Computed values

RPBE run on TiVO3 [R-3], (11-20) surface finished: RPBE molecular adsorption energy of N2 = -0.34 eV
DFT-HSE06 run on monoclinic Ag2 Be1 S4 Si1 [Pc] finished: computed direct band gap = 3.61 eV, computed Eg (with SOC) = 3.58 eV
r2SCAN+rVV10 run on Sr2Au3Sn5 [Cmc21] finished: compression modulus = 65 GPa
r2SCANh run on Zn2SiO4-III finished: ΔHf = -2.29 eV/atom [experimental value: Zn2SiO4 (willemite, R-3): formation enthalpy -391.9 kcal/mol (298 K)]